Simulation summary

Q: What does r²SCAN+rVV10 give for the band of the antisymmetric Si-H stretch of SiH3 bonded to Ge (2 modes per cell) at the reacting site after the step Si2H6(g) → SiH3* + SiH3* (at neighbouring atoms of two dimers in one row (bare Si and bare Ge)) on otherwise H-covered Si(001)-2×1 (2.4 nm² cell) (remark: the product may have lower forms)?
A: The harmonic freq. (intensity-weighted avg.) is 2218 cm^-1, the 0→1 transition wavenumber (Morse oscillator estimate) is 2142 cm^-1 and the harmonic wavenumber ν̃ of the deuterated analogue (D instead of H) is 1603 cm^-1.

Task: estimate the r²SCAN+rVV10 result for the band of the Hf-N stretch of N bonded to two C and Hf (mixed with the torsion of CH3 bonded to C; the 3rd highest in wavenumber of 3 such; 2 modes per cell) at the reacting site after the step O-H* + Hf(NEtMe)4 → O-Hf(NEtMe)3* + HNEtMe on (101)-oriented alpha-cristobalite SiO2 with 4.9 Q3 Si-OH surface sites per nm² (1.6 nm² supercell) (remark: such values missed their lab check in r2SCAN+rVV10; the product may have lower forms; less sure, as it couples to atoms that were held).
Answer: harmonic freq. (intensity-weighted avg.) 306 cm^-1 and harmonic wavenumber ν̃ of the deuterated analogue (D instead of H) 269 cm^-1